Calculated properties

According to HSE06, Sc₂VPO₈ in I4̄m2 (remark: doubtful: it includes the strain energy of another functional's geometry) has a mixing enthalpy with respect to I41/amd ScVO₄ and I41/amd ScPO₄ of 7.400 meV atom⁻¹.